Simulation summary

| Compound | Space group | Method | Result |
|---|---|---|---|
| La4AgGa2 | R-3m | DFT-r2SCAN | interband ε2 (0.5 eV) 54; interband ε2 (0.75 eV) 36; interband ε2 (1 eV) 36; interband ε2 (1.25 eV) 34; interband ε2 (1.5 eV) 24; interband ε2 (2 eV) 18 |
| Fe1 Ni2 Ta1 | P4/mmm | DFT-r2SCAN | interband ε2 (0.5 eV) 44; interband ε2 (0.75 eV) 36; interband ε2 (1 eV) 32; interband ε2 (1.25 eV) 31; interband ε2 (1.5 eV) 37; interband ε2 (2 eV) 33 |
| Al4 La3 Sn2 | C2/m | DFT-r2SCAN | interband ε2 (3 eV) 17; interband ε2 (5 eV) 8.6 |
| Al3 Ba1 Ni2 | Cmcm | DFT-r2SCAN | interband ε2 (3 eV) 13; interband ε2 (5 eV) 7.4 |
| Au1 Ca1 Sr2 | Cmcm | DFT-r2SCAN | interband ε2 (3 eV) 2.2; interband ε2 (5 eV) 3.3 |
| Os1 Y3 | Pnma | DFT-r2SCAN | interband ε2 (3 eV) 14; interband ε2 (5 eV) 5.9 |
| LaPt2Ga2 | I4/mmm | DFT-r2SCAN | interband ε2 (0.5 eV) 57; interband ε2 (0.75 eV) 34; interband ε2 (1 eV) 25; interband ε2 (1.25 eV) 22; interband ε2 (1.5 eV) 19; interband ε2 (2 eV) 12 |
| Ag1 Ga1 Mg1 | Pmma | DFT-r2SCAN | interband ε2 (3 eV) 8.6; interband ε2 (5 eV) 2.4 |
| Ca1 La1 Ru1 Y2 | P4/mmm | DFT-r2SCAN | interband ε2 (0.5 eV) 64; interband ε2 (0.75 eV) 40; interband ε2 (1 eV) 29; interband ε2 (1.25 eV) 24; interband ε2 (1.5 eV) 21; interband ε2 (2 eV) 14 |
| Al1 Mn1 V2 | Immm | DFT-r2SCAN | interband ε2 (0.5 eV) 39; interband ε2 (0.75 eV) 24; interband ε2 (1 eV) 19; interband ε2 (1.25 eV) 18; interband ε2 (1.5 eV) 24; interband ε2 (2 eV) 28 |
| Ca1 Cu1 Se3 Sr1 | Cmcm | r2SCAN+rVV10 | interband ε2 (0.5 eV) 18; interband ε2 (0.75 eV) 17; interband ε2 (1 eV) 5.2; interband ε2 (1.25 eV) 1.9; interband ε2 (1.5 eV) 2.4; interband ε2 (2 eV) 0.57 |
| In1 Nb1 S2 | P-6m2 | DFT-r2SCAN | interband ε2 (0.5 eV) 53; interband ε2 (0.75 eV) 38; interband ε2 (1 eV) 33; interband ε2 (1.25 eV) 16; interband ε2 (1.5 eV) 6.5; interband ε2 (2 eV) 11 |
| Ag1 Mn1 Se2 | P-3m1 | DFT-r2SCAN | interband ε2 (3 eV) 7.4; interband ε2 (5 eV) 5.2 |
| Ge1 P2 Se3 Y6 | C2/m | DFT-r2SCAN | interband ε2 (3 eV) 6.5; interband ε2 (5 eV) 7.3 |
| Nb2 P1 Ti1 | Cmcm | DFT-r2SCAN | interband ε2 (0.5 eV) 41; interband ε2 (0.75 eV) 44; interband ε2 (1 eV) 37; interband ε2 (1.25 eV) 34; interband ε2 (1.5 eV) 32; interband ε2 (2 eV) 25 |
| Ga1 Si2 Ta5 | I4/mcm | DFT-r2SCAN | interband ε2 (0.5 eV) 68; interband ε2 (0.75 eV) 50; interband ε2 (1 eV) 40; interband ε2 (1.25 eV) 34; interband ε2 (1.5 eV) 28; interband ε2 (2 eV) 21 |
| Ag2 Y3 Zn4 | C2/m | DFT-r2SCAN | interband ε2 (0.5 eV) 85; interband ε2 (0.75 eV) 51; interband ε2 (1 eV) 28; interband ε2 (1.25 eV) 19; interband ε2 (1.5 eV) 16; interband ε2 (2 eV) 8.6 |
| La1 P2 Rh1 Ru1 | I-4m2 | DFT-r2SCAN | interband ε2 (0.5 eV) 48; interband ε2 (0.75 eV) 24; interband ε2 (1 eV) 19; interband ε2 (1.25 eV) 17; interband ε2 (1.5 eV) 15; interband ε2 (2 eV) 16 |
| B4 Ni4 Sc1 | P4_2/nmc | DFT-r2SCAN | interband ε2 (0.5 eV) 58; interband ε2 (0.75 eV) 39; interband ε2 (1 eV) 39; interband ε2 (1.25 eV) 30; interband ε2 (1.5 eV) 20; interband ε2 (2 eV) 23 |
| UAu2 | P6/mmm | DFT-r2SCAN | interband ε2 (0.5 eV) 53; interband ε2 (0.75 eV) 60; interband ε2 (1 eV) 51; interband ε2 (1.25 eV) 40; interband ε2 (1.5 eV) 30; interband ε2 (2 eV) 20 |
| Mn6RuRh | P4/mmm | DFT-r2SCAN | interband ε2 (0.5 eV) 32; interband ε2 (0.75 eV) 25; interband ε2 (1 eV) 30; interband ε2 (1.25 eV) 39; interband ε2 (1.5 eV) 35; interband ε2 (2 eV) 27 |
| Au1 Mg3 Pd1 | Cmcm | DFT-r2SCAN | interband ε2 (3 eV) 6.5; interband ε2 (5 eV) 2.8 |
| Al1 Co3 Ga2 | P4/mmm | DFT-r2SCAN | interband ε2 (3 eV) 8.3; interband ε2 (5 eV) 10 |
| In2 La1 Sc1 | Fm-3m | DFT-r2SCAN | interband ε2 (3 eV) 12; interband ε2 (5 eV) 10 |
| La1 Pd1 Rh1 Y1 | Amm2 | DFT-r2SCAN | interband ε2 (3 eV) 12; interband ε2 (5 eV) 7.4 |
| Rh2 Zn1 Zr1 | P4/mmm | DFT-r2SCAN | interband ε2 (0.5 eV) 11; interband ε2 (0.75 eV) 12; interband ε2 (1 eV) 24; interband ε2 (1.25 eV) 27; interband ε2 (1.5 eV) 34; interband ε2 (2 eV) 27 |
| N1 Re3 | P-6m2 | DFT-r2SCAN | interband ε2 (0.5 eV) 13; interband ε2 (0.75 eV) 14; interband ε2 (1 eV) 19; interband ε2 (1.25 eV) 24; interband ε2 (1.5 eV) 23; interband ε2 (2 eV) 16 |
| Ni3 Se2 Te4 | C2/m | DFT-r2SCAN | interband ε2 (0.5 eV) 70; interband ε2 (0.75 eV) 45; interband ε2 (1 eV) 38; interband ε2 (1.25 eV) 29; interband ε2 (1.5 eV) 31; interband ε2 (2 eV) 22 |
| BaZnAl3 | I4mm | DFT-r2SCAN | interband ε2 (3 eV) 17; interband ε2 (5 eV) 5.3 |
| Al1 Sc6 Zn2 | Immm | DFT-r2SCAN | interband ε2 (0.5 eV) 72; interband ε2 (0.75 eV) 48; interband ε2 (1 eV) 40; interband ε2 (1.25 eV) 30; interband ε2 (1.5 eV) 27; interband ε2 (2 eV) 15 |
| Ni3 Pt1 | I4/mmm | DFT-r2SCAN | interband ε2 (0.5 eV) 108; interband ε2 (0.75 eV) 46; interband ε2 (1 eV) 39; interband ε2 (1.25 eV) 38; interband ε2 (1.5 eV) 33; interband ε2 (2 eV) 24 |
| Mn1 Mo1 V4 | P4/mmm | DFT-r2SCAN | interband ε2 (0.5 eV) 105; interband ε2 (0.75 eV) 68; interband ε2 (1 eV) 32; interband ε2 (1.25 eV) 32; interband ε2 (1.5 eV) 37; interband ε2 (2 eV) 31 |